Computed values

compound, symmetry, system, functional, remark, result
low-density a-InGaZnO4 (ρ = 5.53 g/cm³), -, "Ga atom (with a share of the trapped electrons; neighbours O at 1.87, 1.91 and 1.96 Å; nearest metal Zn at 2.61 Å; 1.46 Å from the defect) at an O vacancy (charge 0; the missing O was bonded to 1 In, 1 Ga and 1 Zn; nearest metals Ga at 1.5 Å, Zn at 1.7 Å, In at 2.1 Å, Ga at 2.8 Å and Ga at 3.3 Å)", LAK ΔSCF on r²SCAN geometries, not checked against measurements; a learned potential made the glass, core-level Ga 2p binding-energy shift (relative to its element's mean in the defect-free film) -0.05 eV
amorphous HfO2 with 6.7×10¹⁴ OH/cm², -, "reaction C6H6N* + H* → aniline at a full inhibitor layer of aniline (bound by aniline + OH* → C6H6N* + H2O; 4.2 per nm²), surface cell area 1.19 nm²", r²SCAN+rVV10, an unconfirmed saddle; one patch of a glass that a learned potential made, H-N distance at the transition state (a bond that the reaction forms) 1.56 Å; O-H distance at the transition state (a bond that the reaction breaks) 1.06 Å; N-Hf distance at the transition state (a bond that the reaction breaks) 2.28 Å; lower bound on the transition state's imaginary frequency 82 cm-1
Ru (elemental ruthenium), No. 194, "decohesion at a (0001) layer of interstitial nitrogen atoms, N coverage 3.95 atoms nm⁻² or 1 per 4 primitive 1×1 cells, no net cell charge, cleavage through a 2.13 Å interlayer gap", DFT (r2SCAN), -, traction (at a rigid opening of 2.2 Å) 4.26 GPa
brookite TiO2 with 4 Al for Ti and 4 Sb for Ti in 8 formula units, -, "lowest-energy configuration found, zero stress", HSE06 on r²SCAN+rVV10 geometries, the same calculation in r2SCAN+rVV10 missed its lab check; these methods wrongly put other TiO2 phases below rutile; the brookite cell's phonons weren't tested, energy relative to the rutile phase 115.5 meV per formula unit
dehydrated amorphous SiO2 surface exposing strained silicon atoms and bearing 1.4 free OH groups per square nanometer, -, "C atom (bonded to 3 H and Si; one of 3 alike) of intact adsorbed SiMe3(OMe), adsorbate coverage of 0.69 per nm²", PBEsol ΔSCF on r²SCAN+rVV10 geometries, "not checked against measurements; one small patch, and a learned potential made the glass; the surface is metastable, as it has a lower form", core-level C 1s binding-energy shift (relative to C bonded to 3 H and Si in gaseous SiMe3(OMe)) 0.83 eV
PH* → H* + P* on Mo(110), -, -, rev-vdW-DF2, this method missed its lab check, activation barrier from the adsorbed reactant 0.16 eV
Wulff shape of anatase (I41/amd) TiO2, -, "bare, built from the faces (001), (100), (101), (110), (112)", r²SCAN+rVV10, not checked against measurements, area share of the (101) faces 93 %; area share of the (001) faces 7 %; area share of the (112) faces 0.0 %; area share of the (100) faces 0.0 %; area share of the (110) faces 0.0 %
the gas-phase dissociative electron attachment e⁻ + n-C3F7OCH3 → CH3OCFCF2CF3⁻ + F, -, parent molecule: heptafluoropropyl methyl ether, B2GP-PLYP-D3(BJ)//ωB97X-D3(BJ), not checked against measurements, thermochemical threshold energy at 0 K 3.53 eV